Simulation summary

DFT-r2SCAN predicts that Ca-Hf codoped zincblende Al0.75Sc0.25N with 8.33% and 8.33% of the cations replaced, respectively (no applied stress, one SQS realization with cell contents Al28Sc12Hf4Ca4N48) (remark: the same calculation in HSE06 missed its lab check) has a computed E_gap (counting any defect levels) of 2.4 eV. DFT-r2SCAN predicts that Sr/Zr co-substituted AlN in the layered hexagonal phase, kept flat, with cation-site fractions of 4.17% and 4.17%, respectively (no applied stress, one SQS realization with cell contents Al44Sr2Zr2N48) (remark: the same calculation in HSE06 missed its lab check) has a computed E_gap (counting any defect levels) of 2.7 eV. rev-vdW-DF2 with spin-orbit coupling gives a van der Waals heterobilayer of ZnBr2 (CdI2 structure) on ZrSe2, antiparallel, in AbC AcB stacking (registry given bottom first, anions in caps, strained to a shared lattice constant a) (remark: not checked against measurements) a computed E_gap of 0.2 eV. HSE06 on r²SCAN+rVV10 geometries gives single-layer HfS2 stacked on polar single-layer CuBiP2S6 (√3×√3 HfS2 on the Cu side of the 1×1 polar layer, rotated 30°, polar layer strained to match and polarized toward the interface) (remark: not checked against measurements) a computed E_gap of 1.5 eV. DFT (LDA) predicts that polar orthorhombic (Pca21) Hf0.5Zr0.5O2 ((101) film, in-plane biaxial strain -3%, a single quasi-random Hf16Zr16O64 configuration) (remark: not checked against measurements) has a computed E_gap of 4.1 eV. DFT (LDA) predicts that wurtzite AlN with Be on 4.17% of the cation sites and Ti on 4.17% of the cation sites (stress-free, one quasi-random Al44Be2Ti2N48 cell) (remark: the same calculation in HSE06 missed its lab check) has a computed E_gap (counting any defect levels) of 2.9 eV. HSE06 on r²SCAN+rVV10 geometries predicts that Y-doped wurtzite Al0.67Sc0.33N with Y on 16.7% of cation sites ((0001) film, -2% biaxial strain, Al24Sc16Y8N48 SQS cell, homogeneous polarization switching via the h-BN-like structure) has a computed E_gap (at the transition state) of 2.0 eV. HSE06 on r²SCAN+rVV10 geometries predicts that an antiparallel bilayer of MoGe2N4 in AbBcBbA CbBaBbC stacking (stacking order: bottom → top, anions: uppercase) (remark: not checked against measurements) has a computed E_gap of 1.4 eV.